Calculated properties

According to r2SCAN meta-GGA, an H atom (neighbours Ga at 1.68 Å (which has 4 O), Zn at 1.93 Å (3 O); nearest O at 2.60 and 2.66 Å) at an O vacancy holding one H (charge 0; as H on metal; the missing O was bonded to 1 Ga and 3 Zn; nearest metals Ga at 2.0 Å, Zn at 2.0 Å, Zn at 2.5 Å, Zn at 2.5 Å and Zn at 2.8 Å) in amorphous Ga-Zn oxide (Ga:Zn = 1:2) (remark: a learned potential made the glass; this form is never the stable one in HSE06) has a s-like net spin within the atom's PAW radius of 0.012 electrons.
According to r2SCAN meta-GGA, the Si(Y)–Ca(Y) pair in cubic O3Y2 (charge +1, C1 symmetry, local vibrational mode: the 3rd highest of 4, mainly a stretch of O-Si) (remark: its lab check passed, but had no case like this) has a harmonic vibrational wavenumber of 767 1/cm and a wavenumber ν̃ in the harmonic approximation (Si-30 replacing Si-28 on the defect's Si site) of 759 1/cm.
According to r2SCAN meta-GGA, an added Ni atom in a-WO3 (Fermi energy at midgap) (remark: not checked against measurements; a learned potential made the glass) has a thermodynamically stable charge state of 2 e.
At the ωB97M-V/C-PCM//B3LYP-D4 level, aqueous W–N bond cleavage by H2O2 (O–O bond intact) in the WO2(OH)-NHWO2OH cluster model of an oxidized tungsten nitride surface (with 3 extra explicit water molecules and 1 M etchant, route where the new group first attaches to the metal) (remark: this method missed its lab check; the change with temperature is unreliable; the metal has fewer neighbors than in many solids, so may react far more easily than its film; the metal may hold too few waters; ωB97M-V's barriers on metals are below measured ones; forms with a further bridge, which can be much lower, were left out) shows a log10 k (Eyring, per bond, k in s⁻¹, 80 °C, 1 M etchant) of 7.6.